Computed values

HSE06+D3 gives Ge20H46N2O2Zn2 (P-1) a theoretical density of 2.639 g/cm³, a nearest-neighbor distance averaged over all atoms of 1.565 Å, a cell length a of 10.07 Å, a cell length b of 11.18 Å, a cell parameter along the c axis of 11.21 Å and a d_avg (Ge site to first-shell neighbours) of 1.638 Å.
HSE06 predicts that MgO8P4 (No. 2) has a theoretical density of 2.653 g/cm³, a nearest-neighbor distance averaged over all atoms of 1.644 Å, a cell length a of 5.724 Å, a cell length b of 5.787 Å, a cell parameter along the c axis of 6.234 Å and an average of the 6 shortest interatomic distances from the P site of 2.177 Å.